First-principles data

Q: What does r2SCAN meta-GGA give for NaPtIn5 in P4/mmm?
A: The shortest Pt–In bond length is 2.80 angstrom, the closest In–In contact distance is 3.07 angstrom and the shortest Na–In bond length is 3.21 angstrom.

Q: What does r2SCAN meta-GGA give for InTa2S6 in P-3m1?
A: The shortest Ta–S bond length is 2.41 angstrom and the shortest In–S bond length is 2.63 angstrom.

Q: What does r2SCAN meta-GGA give for SrNb$_5$O$_{13}$ in Pbcm?
A: The shortest Nb–O bond length is 1.84 angstrom and the shortest Sr–O bond length is 2.54 angstrom.

Task: estimate the r2SCAN+rVV10 result for CsCeTeCl2 in Cmcm.
Answer: shortest Ce–Cl bond length 2.72 angstrom, shortest Ce–Te bond length 3.23 angstrom and shortest Cs–Cl bond length 3.39 angstrom

Q: What does r2SCAN meta-GGA give for Mg$_{15}$V in P$\bar{6}$m2?
A: The shortest Mg–V bond length is 3.06 angstrom and the closest Mg–Mg contact distance is 3.09 angstrom.

Task: estimate the r2SCAN meta-GGA result for RuB in Immm.
Answer: closest B–B contact distance 1.81 angstrom and shortest Ru–B bond length 2.13 angstrom

Task: estimate the r2SCAN+rVV10 result for C$_{11}$H$_{15}$ClN$_2$O$_2$ in P2$_1$/m.
Answer: shortest H–N bond length 1.01 angstrom, shortest C–H bond length 1.08 angstrom, shortest O–N bond length 1.24 angstrom, shortest C–N bond length 1.34 angstrom, closest C–C contact distance 1.37 angstrom and shortest C–Cl bond length 1.74 angstrom

Task: estimate the r2SCAN meta-GGA result for Ti$_3$NbAl$_3$ in P6$_3$/m.
Answer: shortest Ti–Al bond length 2.70 angstrom and shortest Nb–Al bond length 2.82 angstrom

Q: What does r2SCAN meta-GGA give for WRu$_3$ in Pm$\bar{3}$m?
A: The shortest W–Ru bond length is 2.71 angstrom.

Q: What does r2SCAN meta-GGA give for RhB in P63/mmc?
A: The closest B–B contact distance is 2.06 angstrom and the shortest Rh–B bond length is 2.20 angstrom.

Q: What does r2SCAN+rVV10 give for Rb3TlNp2S6 in C2/m?
A: The shortest Np–S bond length is 2.54 angstrom, the shortest Tl–S bond length is 3.10 angstrom and the shortest Rb–S bond length is 3.17 angstrom.

Q: What does r2SCAN meta-GGA give for sodium thiophosphate in I$\bar{4}$3m?
A: The shortest P–S bond length is 2.06 angstrom and the shortest Na–S bond length is 2.85 angstrom.

Q: What does r2SCAN+rVV10 give for KAuI$_6$ in P$\bar{1}$?
A: The shortest Au–I bond length is 2.65 angstrom, the closest I–I contact distance is 2.81 angstrom and the shortest K–I bond length is 3.57 angstrom.

Q: What does r2SCAN meta-GGA give for BaPd2In3 in Cmcm?
A: The shortest Pd–In bond length is 2.70 angstrom and the shortest Ba–In bond length is 3.56 angstrom.

Q: What does r2SCAN meta-GGA give for Ba$_2$PmSbO$_6$ in Fm$\bar{3}$m?
A: The shortest Sb–O bond length is 1.99 angstrom, the shortest Pm–O bond length is 2.29 angstrom and the shortest Ba–O bond length is 3.03 angstrom.

Q: What does r2SCAN meta-GGA give for Sc$_2$TaB$_6$ in P6/mmm?
A: The closest B–B contact distance is 1.78 angstrom, the shortest Ta–B bond length is 2.47 angstrom and the shortest Sc–B bond length is 2.49 angstrom.